First-principles data

HSE06 run on interstitial hydrogen near the interfaces of a Hf₀.₅Zr₀.₅O₂/SiO₂ bilayer dielectric on Si(001), 0.7 Å into the amorphous SiO₂ film, measured from interface 1 (top (001) surface of Si in contact with SiO₂), bonds to Si: 2 at charge +1, 1 at charge -1 (remark: one site in one model; a metastable level; its rebonding leaves an atom further out short of a bond; its depth differs with its charge; this method missed its lab check; includes rebonding) finished: vertical level above valence band of Si (charge 0 to +1) = 0.13 eV, relaxation energy after the vertical transition (charge 0 to +1) = 0.66 eV, mass-weighted displacement ΔQ between the charge states (+1/0) = 8.9 amu^½ Å
HSE06 run on a Si vacancy near the interface of HfO2/SiO2 on Si(110), 2.7 Å into the Si from interface 4, the lower (110) face of Si against SiO2, at a site bonded to 4 Si (remark: one site in one model; a nearby site is lower; a lower state of another sort isn't counted; not converged with the cell's size; this method missed its lab check; includes rebonding) finished: vertical level above valence band of Si (charge 0 to +1) = -0.17 eV, relaxation energy after the vertical transition (charge 0 to +1) = 0.54 eV, mass-weighted displacement ΔQ between the charge states (+1/0) = 12.7 amu^½ Å